* C dangling bond (backed by three Si, a C adatom over a second-layer C) with added SH near the interface of SiO2 on the polar faces of 4H-SiC, 0.4 Å into the amorphous SiO2 from interface 1, the Si face, (0001), of 4H-SiC against SiO2: HSE (remark: one site in one model; the site was built around H, so may be tight; a lower structure may be missing; a nearby site is lower; a lower state of another sort isn't counted; its depth differs with its charge; not checked against measurements) binding energy (positive if bound) relative to a free SH radical (charge 0 before and after) 2.32 eV, binding energy (positive if bound) relative to a free SH radical (Fermi level at the CBM of 4H-SiC) 2.32 eV
* a Ga dangling bond (backed by three N) with added SH near the interface of Si3N4 on the polar faces of GaN, 0.6 Å into the GaN from interface 1, the Ga face, (0001), of GaN against Si3N4: HISS (remark: one site in one model; the site was built around H, so may be tight; a lower structure may be missing; not checked against measurements) binding energy (positive if bound) relative to a free SH radical (charge 0 before and after) 1.54 eV, binding energy (positive if bound) relative to a free SH radical (Fermi level at mid-gap of GaN) 0.56 eV, binding energy (positive if bound) relative to a free SH radical (Fermi level at the CBM of GaN) 1.14 eV